KAuICl in No. 8 was studied in r2SCAN, where its highest zone-center phonon frequency of the computed cell equals 308.4 1/cm and its E_mix (ref. KAuCl2 and KAuI2, both R-3m) equals 3.348 meV atom⁻¹. Within HSE06, roquesite (copper indium sulfide) (under 4.5 GPa) is found to have a calculated band gap of 1.36 eV. In experiments on CuInS2 (chalcopyrite, I-42d) at ambient pressure, the band gap is 1.5 eV. Within HSE06, Ti2Zn in No. 189 (remark: doubtful: it relaxed to a cell whose proportions differ from the given one's by over 8%; without LO-TO splitting) is found to have a highest-frequency Γ mode without LO–TO splitting of 327 1/cm. NbCoNiAl in F-43m (at 4.5 GPa) was studied in HSE06, where its D(E) averaged from about 0.2 eV below to about 0.2 eV above EF equals 0.396 states/eV per atom, its spin polarisation in the vicinity of the Fermi level equals -3.35 % and its maximum site-projected spin moment equals 1.785 μ_B. MgLu3N in Pm-3m was studied in PBEsol, where its volume per atom equals 20.5 Å^3/atom. HfRhCuSi2 in No. 119 was studied in PBEsol, where its minimum optical phonon frequency ω_min at the Γ point (imaginary modes negative) equals 102.0 1/cm, its basal-plane resistivity due to electron-phonon scattering at 300 K equals 33.58 μΩ·cm, its phonon contribution to the c-axis resistivity at 300 K equals 27.31 μΩ·cm, its electron-phonon coupling strength λ equals 0.343 and its electronic mean free path ℓ at 300 K equals 6.365 nm. Y2ZnAl3 in No. 156 (at the lattice parameters of Y2ZnGa3) was studied in r2SCAN+SOC, where its D(E) averaged from about 0.2 eV below to about 0.2 eV above EF equals 0.471 states/eV per atom. Within r2SCAN+D3(BJ), In5Ga2Sb7 in No. 119 is found to have a volume per atom of 32.8 Å^3/atom. InSiS3 in No. 162 was studied in PET-OMat-S+D3(BJ) (machine-learned potential), where its minimum optical phonon frequency ω_min at the Γ point (imaginary modes negative) equals 51.81 1/cm. Within BLYP, Pt2NiAl3 in No. 160 ((11-20)-plane biaxial strain: +1%, cell clamped out of plane) is found to have a D(E) averaged from about 0.2 eV below to about 0.2 eV above EF of 0.468 states/eV per atom. Mg2PbSnS4 in No. 25 was studied in PBEsol (remark: doubtful), where its average high-frequency dielectric constant equals 10.93 and its direction-averaged n(0) equals 3.306. CaRuNiGa2 in No. 119 was studied in SevenNet-l3i5 (machine-learned potential), where its Hill shear modulus equals 21.90 GPa, its VRH-averaged elastic modulus E equals 60.52 GPa, its single-crystal elastic constant C11 equals 112.5 GPa, its single-crystal elastic constant C12 equals 62.50 GPa, its single-crystal elastic constant C13 equals 76.05 GPa and its single-crystal elastic constant C33 equals 115.2 GPa.